First-principles data

We ran DFT-PBEsol on La2Rh4FeNiB2 in I4/mmm and found that its transverse speed of sound in a polycrystal is 2.597 km/s and its elastic Debye temperature is 355.6 K.